Relaxed structures from a DFT study of these cases:
- an O vacancy with added F near the interface of Al2O3 on Ga-terminated GaAs(001)
- an O vacancy near the interface of Al2O3 on Ga-terminated GaAs(001)

They can include metastable forms and reference structures, such as a clean host or a free molecule. Learned potentials proposed many of the starting structures, and made any amorphous part.

A periodic cell (Al56As48FGa56H2O95, net moment 1 μB), relaxed in r2SCAN:
258
Lattice="11.3358 0 0 0 11.3358 0 -0.0466 0.1965 31.2178" pbc="T T T"
Ga 8.179 2.732 0.234
Ga 8.678 8.691 0.162
Ga 2.62 8.799 0.234
O 1.673 4.014 0.298
Ga 5.807 5.493 0.292
Ga 0.158 11.22 0.312
Ga 5.3 0.441 0.48
Ga 2.867 2.871 1.001
As 9.829 4.282 1.372
As 1.283 7.139 1.472
As 7.075 7.252 1.481
As 4.128 10.043 1.717
As 9.91 10.045 1.747
As 1.344 1.298 1.935
As 6.987 1.454 1.867
As 4.379 4.433 1.931
Ga 8.474 5.729 2.898
Ga 11.233 2.958 2.972
Ga 2.711 5.829 3.023
Ga 11.315 8.517 3.043
Ga 5.63 8.589 2.999
Ga 8.465 0.04 3.189
Ga 5.714 2.961 3.306
Ga 2.806 11.327 3.304
As 1.342 4.338 4.441
As 9.862 7.112 4.439
As 9.862 1.557 4.504
As 4.178 7.213 4.459
As 7.016 9.95 4.528
As 4.221 1.504 4.607
As 7.147 4.424 4.556
As 1.337 9.905 4.586
Ga 11.273 0.091 5.903
Ga 2.751 2.941 5.929
Ga 11.283 5.739 5.894
Ga 5.607 5.794 5.886
Ga 8.461 8.527 5.902
Ga 5.641 0.07 5.975
Ga 8.486 2.946 5.963
Ga 2.801 8.56 5.974
As 1.351 1.494 7.345
As 4.204 4.362 7.315
As 9.865 9.992 7.312
As 7.055 1.52 7.356
As 9.893 4.345 7.372
As 1.361 7.146 7.351
As 7.02 7.165 7.353
As 4.202 10 7.375
Ga 8.473 0.082 8.746
Ga 2.776 0.083 8.779
Ga 5.608 2.937 8.754
Ga 11.278 2.906 8.778
Ga 8.44 5.743 8.772
Ga 2.798 5.758 8.761
Ga 5.623 8.593 8.787
Ga 11.29 8.599 8.759
As 1.377 4.331 10.141
As 4.207 1.506 10.166
As 9.865 1.481 10.2
As 7.025 4.331 10.205
As 4.186 7.193 10.197
As 9.851 7.187 10.161
As 1.365 10.003 10.217
As 7.056 10.025 10.161
Ga 11.304 5.768 11.534
Ga 5.646 0.096 11.585
Ga 2.763 2.913 11.564
Ga 8.415 2.866 11.633
Ga 5.615 5.792 11.615
Ga 8.447 8.61 11.599
Ga 11.292 0.095 11.655
Ga 2.782 8.594 11.679
As 4.154 4.346 12.937
As 9.909 4.321 12.91
As 1.387 1.536 13.041
As 1.328 7.127 13.035
As 6.997 7.264 13.022
As 4.265 10.046 13.027
As 9.873 9.983 13.047
As 6.997 1.462 13.096
Ga 8.498 5.774 14.236
Ga 2.896 0.167 14.446
Ga 5.487 2.953 14.411
Ga 11.298 2.998 14.441
Ga 2.784 5.708 14.447
Ga 11.3 8.584 14.498
Ga 8.426 11.314 14.516
Ga 5.56 8.625 14.591
As 6.991 4.469 15.546
As 9.886 1.501 15.775
As 9.823 7.062 15.823
As 1.577 9.962 15.763
As 4.009 7.218 15.853
As 4.111 1.661 15.987
As 1.361 4.332 15.963
As 7.073 9.962 16.105
Ga 8.246 2.932 16.861
Ga 0.214 0.189 16.984
Ga 5.601 5.833 17.04
Ga 5.808 0.427 17.254
Ga 0.148 6.003 17.332
Ga 8.194 8.017 17.381
Ga 2.357 2.724 17.637
O 7.027 1.8 17.808
Ga 2.58 8.639 17.756
H 4.958 4.725 17.92
O 0.873 7.705 17.926
O 6.649 7.148 17.955
O 1.271 1.232 18.184
O 8.709 3.747 18.416
O 11.146 10.401 18.419
O 4.274 8.428 18.578
O 4.732 11.327 18.696
O 11.234 5.13 18.925
O 9.403 7.977 18.886
Al 11.063 8.706 18.861
O 2.813 3.888 19.016
O 2.305 9.991 19.22
Al 7.519 2.437 19.454
Al 5.782 7.668 19.535
Al 1.083 11.29 19.583
Al 9.992 3.925 19.686
Al 4.051 9.775 19.765
O 6.34 3.774 19.965
Al 4.373 4.039 20.094
Al 1.356 4.787 20.147
O 4.902 6.043 20.111
Al 5.178 0.814 20.167
O 6.906 0.816 20.234
O 6.077 9.404 20.225
O 9.106 2.343 20.276
O 0.314 3.203 20.32
O 1.91 6.616 20.323
O 7.271 6.943 20.446
Al 8.844 7.669 20.627
O -0.03 8.633 20.627
Al 7.125 5.205 20.747
O 4.323 2.249 20.753
O 10.863 11.29 20.762
O 8.97 4.962 20.86
O 1.812 0.909 20.983
Al 3.523 6.671 21.062
O 3.928 8.439 21.136
O 8.698 9.359 21.101
Al 7.308 10.536 21.125
O 4.183 11.026 21.177
Al 9.699 1.151 21.328
O 3.11 4.659 21.305
Al 0.583 7.107 21.436
Al 0.839 2.228 21.646
O 0.261 5.327 21.618
Al 10.337 9.836 21.645
Al 3.313 1.216 21.867
O 9.873 7.163 22.083
O 8.582 0.211 22.19
Al 4.956 9.469 22.284
O 6.466 5.076 22.4
Al 9.964 5.314 22.413
O 10.709 1.898 22.587
O 6.317 10.641 22.617
O 2.114 2.724 22.785
O 3.725 6.483 22.923
Al 3.064 4.359 23.05
O 1.141 7.661 23.04
O 5.989 8.137 22.963
O 6.708 2.125 23.217
O 8.989 3.913 23.315
Al 5.633 6.42 23.362
O 10.797 9.676 23.361
O 3.941 0.903 23.509
Al 7.192 3.817 23.456
O 3.659 9.432 23.608
Al 7.521 0.29 23.676
O 4.552 3.749 23.748
Al 2.761 7.831 23.782
Al 10.772 7.646 23.945
Al 9.781 2.462 23.995
O 10.694 5.836 24.034
F 7.314 6.636 24.065
Al 5.243 1.919 24.173
Al 7.291 8.5 24.198
O 1.45 0.708 24.257
O 8.162 10.059 24.427
O 2.053 4.438 24.541
Al 0.394 10.664 24.531
Al 3.074 10.928 24.51
Al 1.516 2.554 24.606
O 8.718 1.345 24.795
O 9.038 7.851 24.805
O 11.136 3.08 24.942
O 6.803 4.216 25.119
O 5.117 6.17 25.064
O 6.383 0.467 25.162
O 1.794 9.8 25.167
Al 10.889 4.801 25.4
Al 4.989 4.346 25.471
O 2.42 7.187 25.471
Al 9.461 9.46 25.51
O 6.138 8.825 25.639
O 11.181 8.208 25.653
O 4.907 2.551 25.791
O 10.557 10.838 25.827
Al 2.274 5.453 26.001
O 3.973 11.332 26.009
Al 7.692 1.183 26.336
O 9.418 5.129 26.346
Al 5.795 7.215 26.334
Al 1.46 8.478 26.273
Al 5.668 10.471 26.313
O 2.07 2.281 26.361
Al 8.994 7.113 26.542
Al 3.743 1.665 26.656
Al 7.621 4.568 26.655
O 3.721 4.787 26.715
O 0.657 5.227 26.733
O 7.351 6.49 26.786
O 7.956 2.789 27.006
O 8.901 8.945 27.122
O 4.585 7.157 27.608
Al 10.545 11.091 27.57
O 6.673 11.491 27.598
O 9.077 0.684 27.834
Al 0.903 2.278 27.764
O 6.084 4.521 27.784
O 2.149 8.962 27.842
O 4.898 9.777 27.858
O 0.734 0.534 28.012
O 10.712 3.14 27.978
O 9.948 6.909 28.037
Al 10.424 5.156 28.101
O 4.361 1.644 28.286
Al 4.521 5.468 28.297
Al 9.044 2.62 28.397
Al 3.816 8.504 28.447
O 11.036 9.705 28.53
Al 4.894 11.283 28.741
O 8.685 4.485 28.776
Al 9.686 8.557 28.778
Al 1.452 10.328 28.918
O 1.87 2.779 29.152
Al 7.728 11.45 29.185
Al 7.005 4.851 29.269
O 3.148 5.251 29.291
O 3.06 11.222 29.312
Al 3.146 1.649 29.57
O 0.149 5.333 29.579
O 5.761 6.05 29.713
O 8.452 9.833 29.725
Al 1.734 4.507 29.837
O 8.307 1.847 29.876
O 3.62 8.408 30.138
O 6.048 11.425 30.086
H 10.806 0.933 30.404
O 9.82 7.726 30.493
O 1.205 10.107 30.716
O 6.912 4.207 30.911
O 3.937 1.921 31.1
Ga 10.886 6.248 31.124

A periodic cell (Al56As48FGa56H2O95, charge -1), relaxed in r2SCAN:
258
Lattice="11.3358 0 0 0 11.3358 0 -0.0466 0.1965 31.2178" pbc="T T T"
Ga 8.133 2.797 0.217
Ga 8.655 8.73 0.182
Ga 2.578 8.839 0.226
O 1.701 4.102 0.307
Ga 5.784 5.524 0.257
Ga 0.131 11.278 0.322
Ga 5.279 0.493 0.481
Ga 2.87 2.917 0.983
As 9.803 4.318 1.369
As 1.267 7.179 1.485
As 7.052 7.276 1.478
As 4.113 10.072 1.695
As 9.898 10.083 1.755
As 1.344 1.348 1.921
As 6.977 1.492 1.862
As 4.379 4.474 1.928
Ga 8.456 5.759 2.904
Ga 11.216 2.99 2.969
Ga 2.702 5.856 3.025
Ga 5.612 8.616 2.995
Ga 11.298 8.553 3.056
Ga 8.45 0.074 3.193
Ga 2.792 0.02 3.291
Ga 5.705 2.992 3.307
As 1.332 4.362 4.439
As 9.851 7.136 4.443
As 9.856 1.582 4.505
As 4.168 7.237 4.462
As 7.003 9.974 4.524
As 4.212 1.525 4.6
As 7.139 4.447 4.564
As 1.331 9.936 4.587
Ga 11.264 0.112 5.908
Ga 2.741 2.957 5.925
Ga 5.597 5.813 5.889
Ga 11.274 5.758 5.896
Ga 8.446 8.547 5.902
Ga 5.629 0.089 5.974
Ga 8.479 2.965 5.968
Ga 2.79 8.583 5.975
As 1.347 1.509 7.35
As 4.196 4.372 7.316
As 9.858 10.004 7.313
As 7.049 1.531 7.359
As 9.89 4.359 7.376
As 1.355 7.161 7.353
As 7.014 7.178 7.358
As 4.198 10.014 7.378
Ga 8.466 0.087 8.746
Ga 2.771 0.09 8.779
Ga 5.599 2.943 8.754
Ga 11.274 2.917 8.781
Ga 2.791 5.767 8.759
Ga 8.434 5.751 8.772
Ga 5.615 8.601 8.788
Ga 11.281 8.607 8.76
As 1.376 4.337 10.147
As 4.202 1.506 10.173
As 9.863 1.481 10.2
As 7.02 4.334 10.204
As 4.183 7.194 10.2
As 9.847 7.188 10.167
As 1.364 10.005 10.217
As 7.055 10.024 10.167
Ga 11.3 5.768 11.537
Ga 5.641 0.087 11.584
Ga 11.291 0.092 11.647
Ga 2.758 2.913 11.563
Ga 8.41 2.863 11.62
Ga 5.613 5.788 11.609
Ga 8.442 8.603 11.603
Ga 2.777 8.59 11.673
As 4.154 4.341 12.943
As 9.903 4.311 12.911
As 1.385 1.531 13.042
As 1.329 7.122 13.043
As 6.994 7.249 13.034
As 4.262 10.033 13.031
As 9.883 9.968 13.046
As 7 1.452 13.094
Ga 8.495 5.755 14.236
Ga 2.89 0.156 14.428
Ga 5.495 2.943 14.395
Ga 11.283 2.979 14.433
Ga 2.781 5.693 14.439
Ga 11.308 8.577 14.502
Ga 8.438 11.302 14.493
Ga 5.548 8.599 14.588
As 7.003 4.435 15.565
As 9.882 1.478 15.789
As 9.839 7.027 15.826
As 1.585 9.963 15.771
As 4 7.186 15.881
As 4.126 1.637 15.975
As 1.364 4.303 15.953
As 7.094 9.934 16.079
Ga 8.234 2.882 16.876
Ga 0.226 0.175 16.98
Ga 5.614 5.807 17.025
Ga 5.826 0.386 17.203
Ga 0.17 5.96 17.337
Ga 8.207 7.99 17.358
Ga 2.381 2.701 17.606
Ga 2.631 8.585 17.694
O 7.01 1.762 17.858
O 6.66 7.132 17.948
O 0.893 7.671 17.903
H 5.011 4.731 17.987
O 1.285 1.221 18.195
O 8.732 3.666 18.439
O 11.167 10.382 18.419
O 4.312 8.388 18.608
O 4.793 11.227 18.659
Al 11.093 8.681 18.832
O 11.263 5.056 18.931
O 9.419 7.967 18.875
O 2.829 3.868 18.981
O 2.323 9.974 19.21
Al 7.55 2.406 19.489
Al 5.799 7.586 19.541
Al 1.111 11.275 19.575
Al 10.032 3.85 19.687
Al 4.041 9.741 19.766
O 6.386 3.759 20.019
Al 5.218 0.784 20.083
Al 4.374 4.042 20.079
Al 1.375 4.738 20.15
O 4.864 6.029 20.181
O 6.93 0.728 20.284
O 9.133 2.292 20.315
O 1.836 6.608 20.293
O 0.337 3.145 20.378
O 7.309 6.866 20.41
O 6.081 9.281 20.401
Al 8.856 7.638 20.6
O -0.028 8.597 20.605
O 4.351 2.222 20.673
O 9.055 4.923 20.836
Al 7.235 5.143 20.808
O 10.882 11.267 20.753
O 1.869 0.86 21.027
Al 3.431 6.689 21.032
O 3.853 8.425 21.122
O 8.725 9.326 21.119
O 4.297 10.998 21.142
O 3.028 4.649 21.243
Al 7.331 10.476 21.197
Al 9.73 1.112 21.372
Al 0.532 7.061 21.441
Al 10.382 9.799 21.604
Al 0.905 2.18 21.702
O 0.32 5.265 21.697
Al 3.429 1.15 21.82
O 9.886 7.1 22.054
O 8.556 0.207 22.225
Al 5.021 9.231 22.242
Al 9.989 5.21 22.418
O 6.678 5.112 22.482
O 10.803 1.736 22.653
O 2.124 2.774 22.848
O 6.464 10.28 22.825
O 3.493 6.571 22.904
Al 2.868 4.511 23.004
O 1 7.676 23.046
O 6.018 7.827 23.051
O 6.708 2.093 23.163
O 9.071 3.73 23.171
Al 5.36 6.128 23.313
O 10.73 9.733 23.336
O 4.075 0.831 23.427
O 4.521 4.376 23.543
Al 7.284 3.822 23.593
O 3.715 9.398 23.56
Al 7.596 0.421 23.741
Al 2.6 7.95 23.803
Al 10.599 7.594 23.87
Al 9.886 2.426 24.001
O 10.59 5.796 24.068
Al 7.125 8.883 24.076
O 1.55 0.698 24.303
Al 5.343 1.841 24.269
Al 3.117 10.905 24.413
Al 0.396 10.699 24.461
O 2.012 4.487 24.593
O 8.166 10.265 24.624
Al 1.596 2.601 24.675
F 7.883 5.229 24.683
O 8.782 7.888 24.655
O 8.735 1.44 24.843
O 11.168 3.103 24.966
O 1.758 9.664 24.956
O 5.316 6.145 25.088
O 6.346 0.619 25.228
O 6.385 3.592 25.199
O 4.125 2.609 25.31
Al 4.753 4.359 25.346
Al 10.848 4.805 25.472
O 2.329 7.21 25.485
Al 9.451 9.44 25.494
O 11 8.166 25.602
O 6.057 8.953 25.589
O 10.629 10.801 25.828
Al 2.208 5.505 26.045
O 3.929 11.311 25.964
Al 1.319 8.49 26.227
Al 5.814 7.315 26.299
Al 5.633 10.545 26.343
Al 7.758 1.246 26.415
Al 7.475 4.596 26.415
O 1.895 2.268 26.466
O 9.428 5.152 26.489
Al 8.966 7.121 26.545
Al 3.549 1.623 26.592
O 3.691 4.867 26.704
O 0.625 5.279 26.785
O 7.321 6.553 26.797
O 7.985 2.889 27.034
O 8.874 8.952 27.101
O 6.643 0.211 27.614
O 4.569 7.234 27.552
Al 10.513 11.098 27.563
O 2.087 9.059 27.74
O 9.041 0.696 27.791
O 6.101 4.576 27.768
Al 0.82 2.302 27.875
O 4.868 9.839 27.861
O 0.659 0.56 28.102
O 10.679 3.193 28.059
O 9.908 6.963 28.072
O 4.334 1.702 28.156
Al 10.378 5.215 28.171
Al 4.551 5.542 28.263
Al 3.749 8.566 28.372
Al 9.009 2.756 28.466
O 11.002 9.712 28.526
Al 4.877 11.35 28.731
Al 9.639 8.591 28.791
Al 1.421 10.376 28.922
O 8.744 4.534 28.986
O 1.854 2.843 29.193
Al 7.027 4.927 29.239
Al 7.707 11.493 29.196
O 3.189 5.286 29.275
O 3.046 11.312 29.274
Al 3.167 1.742 29.521
O 0.173 5.423 29.598
O 5.785 6.14 29.683
O 8.42 9.87 29.726
Al 1.754 4.591 29.845
O 8.279 1.869 29.871
O 3.48 8.465 30.048
O 6.018 11.486 30.079
H 10.743 0.991 30.437
O 9.799 7.774 30.517
O 1.185 10.176 30.713
O 6.827 4.22 30.867
O 3.955 1.99 31.055
Ga 10.871 6.297 31.145

A periodic cell (Al56As48FGa56H2O95, charge -1), relaxed in r2SCAN:
258
Lattice="11.3358 0 0 0 11.3358 0 -0.0466 0.1965 31.2178" pbc="T T T"
Ga 8.071 2.878 0.061
O 1.905 4.206 0.203
Ga 5.693 5.36 0.158
Ga 8.589 8.663 0.197
Ga 2.533 8.813 0.252
Ga 0.074 11.259 0.313
Ga 5.26 0.467 0.478
Ga 2.877 2.919 0.977
As 9.724 4.274 1.413
As 6.923 7.217 1.383
As 1.217 7.133 1.464
As 4.067 10.072 1.696
As 9.843 10.06 1.735
As 6.955 1.568 1.777
As 1.296 1.376 1.88
As 4.383 4.44 1.97
Ga 8.359 5.754 2.875
Ga 11.178 2.982 2.993
Ga 2.679 5.86 3.008
Ga 11.262 8.537 3.032
Ga 5.57 8.603 2.96
Ga 8.412 0.112 3.128
Ga 2.744 0.043 3.265
Ga 5.699 2.961 3.332
As 1.311 4.366 4.429
As 9.792 7.132 4.405
As 9.818 1.573 4.5
As 4.142 7.239 4.451
As 6.973 9.991 4.467
As 4.177 1.517 4.598
As 7.107 4.445 4.576
As 1.294 9.94 4.557
Ga 11.237 0.109 5.896
Ga 2.719 2.966 5.921
Ga 5.567 5.82 5.888
Ga 11.236 5.769 5.869
Ga 8.416 8.57 5.866
Ga 5.603 0.081 5.955
Ga 8.462 2.971 5.97
Ga 2.763 8.598 5.952
As 1.323 1.514 7.335
As 7.023 1.532 7.343
As 4.172 4.382 7.313
As 1.325 7.174 7.328
As 6.995 7.198 7.336
As 9.831 10.008 7.298
As 9.875 4.37 7.368
As 4.175 10.017 7.367
Ga 8.449 0.099 8.733
Ga 5.585 2.954 8.745
Ga 2.767 5.787 8.744
Ga 11.264 8.62 8.746
Ga 2.756 0.106 8.768
Ga 11.263 2.93 8.772
Ga 8.42 5.773 8.756
Ga 5.601 8.613 8.778
As 1.365 4.355 10.137
As 4.188 1.524 10.165
As 9.85 1.495 10.186
As 7.009 4.352 10.19
As 4.17 7.208 10.189
As 9.837 7.204 10.158
As 1.351 10.02 10.205
As 7.043 10.038 10.156
Ga 11.297 5.789 11.53
Ga 5.638 0.11 11.572
Ga 11.285 0.115 11.638
Ga 2.755 2.941 11.559
Ga 8.406 2.885 11.608
Ga 5.604 5.806 11.602
Ga 8.436 8.623 11.595
Ga 2.775 8.614 11.663
As 9.904 4.33 12.9
As 4.152 4.364 12.948
As 1.385 1.555 13.034
As 1.333 7.145 13.033
As 6.99 7.268 13.027
As 9.879 9.993 13.036
As 4.264 10.059 13.02
As 6.995 1.479 13.083
Ga 8.498 5.773 14.224
Ga 2.902 0.191 14.42
Ga 5.499 2.966 14.401
Ga 11.288 3.007 14.429
Ga 2.787 5.73 14.446
Ga -0.016 8.611 14.486
Ga 8.436 11.332 14.482
Ga 5.557 8.633 14.582
As 7.011 4.459 15.567
As 9.883 1.506 15.775
As 9.852 7.054 15.797
As 1.611 9.987 15.752
As 4.02 7.224 15.887
As 4.136 1.663 15.99
As 1.375 4.332 15.953
As 7.093 9.975 16.077
Ga 0.252 0.216 16.936
Ga 8.232 2.895 16.88
Ga 5.635 5.844 17.033
Ga 5.822 0.41 17.247
Ga 0.183 5.998 17.32
Ga 8.223 8.027 17.321
Ga 2.399 2.751 17.623
Ga 2.683 8.626 17.706
O 7.011 1.789 17.883
O 6.679 7.178 17.943
O 0.95 7.693 17.872
H 5.028 4.771 17.994
O 1.31 1.259 18.158
O 8.735 3.684 18.435
O 11.206 10.413 18.362
O 4.35 8.437 18.655
O 4.817 11.25 18.716
O 9.473 7.996 18.802
Al 11.143 8.716 18.772
O 11.258 5.126 18.925
O 2.843 3.901 19.031
O 2.352 10.01 19.208
Al 7.551 2.447 19.507
Al 1.129 11.32 19.534
Al 5.818 7.637 19.553
Al 10.027 3.904 19.68
Al 4.036 9.758 19.847
O 6.39 3.795 20.061
Al 4.406 4.047 20.121
Al 1.383 4.773 20.141
Al 5.237 0.791 20.151
O 4.947 6.061 20.202
O 6.952 0.749 20.328
O 0.35 3.186 20.31
O 1.915 6.588 20.306
O 9.114 2.355 20.354
O 7.347 6.963 20.392
Al 8.905 7.712 20.519
O 0.083 8.659 20.526
O 6.086 9.316 20.504
O 4.372 2.241 20.709
O 10.888 11.353 20.659
O 9.017 4.968 20.808
Al 7.188 5.252 20.798
O 1.872 0.906 20.981
O 8.809 9.412 20.984
Al 3.499 6.654 21.104
O 3.872 8.416 21.184
Al 7.385 10.479 21.225
O 4.294 11.032 21.214
O 3.154 4.676 21.332
Al 9.728 1.132 21.352
Al 0.573 7.094 21.393
Al 10.476 9.854 21.497
Al 0.91 2.235 21.645
O 0.322 5.281 21.663
Al 3.388 1.207 21.84
O 9.978 7.16 21.887
O 8.586 0.206 22.25
Al 9.976 5.302 22.343
Al 5.064 9.191 22.317
O 6.709 5.208 22.507
O 10.795 1.844 22.583
O 2.162 2.766 22.813
O 6.598 10.241 22.934
O 3.544 6.549 22.996
O 1.036 7.694 23.006
O 6.632 2.079 23.146
Al 3.022 4.506 23.109
O 9.025 3.858 23.194
O 6.009 7.822 23.152
O 10.909 9.865 23.178
Al 7.231 3.751 23.385
O 3.975 0.891 23.478
Al 5.386 6.136 23.514
O 3.74 9.416 23.609
Al 10.59 7.748 23.747
Al 7.608 0.368 23.756
O 4.645 4.372 23.759
Al 2.61 7.944 23.835
Al 9.845 2.483 23.922
O 10.459 5.933 23.996
O 8.904 8.414 24.091
Al 7.142 8.847 24.184
O 1.489 0.73 24.316
Al 5.311 1.743 24.262
Al 0.389 10.703 24.466
Al 3.075 10.914 24.451
Al 1.494 2.618 24.619
O 1.995 4.451 24.582
O 8.767 1.418 24.706
O 11.099 3.171 24.911
O 6.893 4.06 25.044
O 1.767 9.672 24.971
O 6.286 0.543 25.156
O 8.123 10.46 25.175
O 5.326 6.211 25.291
Al 10.71 4.891 25.356
F 7.62 6.999 25.548
O 2.252 7.161 25.502
O 10.988 8.204 25.509
O 4.639 2.658 25.581
Al 9.464 9.336 25.571
Al 5.119 4.427 25.695
O 6.034 8.93 25.688
O 10.657 10.734 25.872
O 3.9 11.374 25.974
Al 2.123 5.44 26.069
Al 1.277 8.479 26.208
Al 7.877 0.73 26.28
O 9.219 5.116 26.345
Al 5.565 10.514 26.345
O 1.976 2.303 26.39
Al 5.915 7.309 26.542
Al 3.655 1.708 26.608
Al 7.7 4.058 26.589
O 0.46 5.197 26.72
O 3.617 4.808 26.753
O 7.975 2.388 26.935
Al 8.647 6.924 26.984
O 8.895 8.731 27.149
O 6.125 4.423 27.367
O 4.449 7.267 27.589
Al 10.588 11.011 27.599
O 6.65 11.373 27.605
O 2.02 9.073 27.73
Al 0.854 2.255 27.786
O 9.08 0.473 27.891
O 7.124 6.711 27.903
O 4.753 9.845 27.855
O 10.633 3.031 27.971
O 0.716 0.516 28.085
Al 10.308 5.006 28.122
O 4.317 1.668 28.227
O 9.923 6.773 28.181
Al 3.988 5.692 28.271
Al 8.975 2.458 28.381
Al 3.645 8.595 28.373
O 8.52 4.292 28.536
O 11.003 9.636 28.584
O 2.387 5.734 28.849
Al 4.833 11.313 28.762
Al 6.833 5.132 28.863
Al 9.671 8.48 28.854
Al 1.425 10.341 28.966
O 1.853 2.855 29.129
Al 7.671 11.352 29.189
O 3.018 11.283 29.354
Al 3.122 1.71 29.549
O 5.169 5.568 29.581
O 11.174 5.079 29.717
O 8.387 9.751 29.74
Al 1.54 4.581 29.767
O 8.235 1.781 29.867
O 3.435 8.476 30.06
O 5.996 11.41 30.09
H 10.729 0.967 30.398
O 7.063 4.531 30.64
O 9.779 7.711 30.571
O 1.144 10.154 30.749
O 3.944 1.989 31.06
Ga 10.753 6.195 31.188
